At the r²SCAN+rVV10 level, NpBr4 (C2/m, No. 12) shows a depth of the other spin channel's band edge below the valence band maximum of 0.31 eV and an energy separation between the spin-up and spin-down conduction band minima of 1.04 eV. According to r²SCAN+U+rVV10, NiF4 (C2/m, No. 12) has a depth of the other spin channel's band edge below the valence band maximum of 0.00 eV and an energy separation between the spin-up and spin-down conduction band minima of 0.03 eV. At the r²SCAN+U level, Ca2MgNpO6 (P21/c, No. 14) shows a depth of the other spin channel's band edge below the valence band maximum of 0.02 eV and an energy separation between the spin-up and spin-down conduction band minima of 0.12 eV. According to r²SCAN+U, Mg3Co2O7 (Cmc21, No. 36) has a depth of the other spin channel's band edge below the valence band maximum of 0.10 eV and an energy separation between the spin-up and spin-down conduction band minima of 0.82 eV. According to r²SCAN+U, Mn3Cr3Sb2O16 (Cm, No. 8) has a depth of the other spin channel's band edge below the valence band maximum of 1.35 eV and an energy separation between the spin-up and spin-down conduction band minima of 1.99 eV. At the r²SCAN level, NH4YbP2O7 (P21/c, No. 14) shows a depth of the other spin channel's band edge below the valence band maximum of 0.36 eV and an energy separation between the spin-up and spin-down conduction band minima of 4.45 eV. At the r²SCAN+U level, hexagonal K2MnF6 shows a depth of the other spin channel's band edge below the valence band maximum of 0.22 eV and an energy separation between the spin-up and spin-down conduction band minima of 0.66 eV. At the r²SCAN+rVV10 level, Sr3US7 (Imm2) shows a depth of the other spin channel's band edge below the valence band maximum of 1.09 eV and an energy separation between the spin-up and spin-down conduction band minima of 0.06 eV.